Calculated properties

| Crystal | Symmetry | Theory | Result |
|---|---|---|---|
| CoFe7 | Pmmm | r2SCAN | bare Drude plasma energy 6.26 eV; lowest principal unscreened plasma frequency 5.95 eV; lowest plasmon excitation energy 7.05 eV; −Re(ε)/Im(ε) at a wavelength of 633 nm 0.07; solar absorptance at zero transmittance 39 %; visible light transmission (VLT) through a 10 nm film 25 % |
| Hf5N4 | R-3m | r2SCAN | bare Drude plasma energy 3.60 eV; lowest principal unscreened plasma frequency 3.49 eV; lowest plasmon excitation energy 18.96 eV; −Re(ε)/Im(ε) at a wavelength of 633 nm 1.0; solar absorptance at zero transmittance 31 %; visible light transmission (VLT) through a 10 nm film 32 % |
| Ru2UAc | R-3m | r2SCAN | bare Drude plasma energy 2.64 eV; lowest principal unscreened plasma frequency 1.87 eV; lowest plasmon excitation energy 13.58 eV; solar absorptance at zero transmittance 44 %; visible light transmission (VLT) through a 10 nm film 16 %; width of the hyperbolic region 0.00 eV |
| Cu2InGe | P21/m | r2SCAN | bare Drude plasma energy 7.01 eV; lowest principal unscreened plasma frequency 6.40 eV; lowest plasmon excitation energy 13.79 eV; −Re(ε)/Im(ε) at a wavelength of 633 nm 0.65; solar absorptance at zero transmittance 25 %; visible light transmission (VLT) through a 10 nm film 17 % |
| Al5InCa5 | P-6m2 | r2SCAN | bare Drude plasma energy 2.98 eV; lowest plasmon excitation energy 11.90 eV; −Re(ε)/Im(ε) at a wavelength of 633 nm 0.21; solar absorptance at zero transmittance 41 %; visible light transmission (VLT) through a 10 nm film 27 %; width of the hyperbolic region 0.00 eV |
| Au4PtY5 | P4/mmm | r2SCAN | bare Drude plasma energy 5.18 eV; lowest principal unscreened plasma frequency 4.64 eV; lowest plasmon excitation energy 11.32 eV; −Re(ε)/Im(ε) at a wavelength of 633 nm 0.71; solar absorptance at zero transmittance 37 %; visible light transmission (VLT) through a 10 nm film 56 % |
| Sn3IrBa | I4mm | r2SCAN | bare Drude plasma energy 3.52 eV; lowest principal unscreened plasma frequency 3.21 eV; lowest plasmon excitation energy 12.58 eV; solar absorptance at zero transmittance 43 %; visible light transmission (VLT) through a 10 nm film 28 %; width of the hyperbolic region 0.00 eV |
| In2SrBa | Pmm2 | r2SCAN | bare Drude plasma energy 3.68 eV; lowest principal unscreened plasma frequency 2.46 eV; lowest plasmon excitation energy 9.87 eV; solar absorptance at zero transmittance 42 %; visible light transmission (VLT) through a 10 nm film 24 %; width of the hyperbolic region 0.00 eV |
| In2Zr9Mg | P4/mmm | r2SCAN | bare Drude plasma energy 3.02 eV; lowest plasmon excitation energy 15.71 eV; −Re(ε)/Im(ε) at a wavelength of 633 nm 0.24; solar absorptance at zero transmittance 38 %; visible light transmission (VLT) through a 10 nm film 24 %; width of the hyperbolic region 0.00 eV |
| Ti8Sb | I4/mmm | r2SCAN | bare Drude plasma energy 2.57 eV; lowest principal unscreened plasma frequency 2.50 eV; lowest plasmon excitation energy 17.19 eV; −Re(ε)/Im(ε) at a wavelength of 633 nm 0.15; solar absorptance at zero transmittance 41 %; visible light transmission (VLT) through a 10 nm film 26 % |
| BiAu5Pd6 | Immm | r2SCAN | bare Drude plasma energy 4.59 eV; lowest principal unscreened plasma frequency 4.05 eV; −Re(ε)/Im(ε) at a wavelength of 633 nm 0.46; solar absorptance at zero transmittance 35 %; visible light transmission (VLT) through a 10 nm film 26 %; width of the hyperbolic region 0.00 eV |
| LaMgMnSi2 | I-4m2 | r2SCAN | bare Drude plasma energy 3.16 eV; lowest principal unscreened plasma frequency 2.94 eV; lowest plasmon excitation energy 14.17 eV; solar absorptance at zero transmittance 50 %; visible light transmission (VLT) through a 10 nm film 27 %; width of the hyperbolic region 0.00 eV |